First-principles data

At the rev-vdW-DF2 level, isolated Pd adatom on an unsupported 1T-PtSe2 monolayer shows a most stable charge with Fermi level in mid gap of 0.00 e.
At the rev-vdW-DF2 level, Cl adatom on a freestanding InSe monolayer shows a most stable charge with Fermi level in mid gap of 1 e.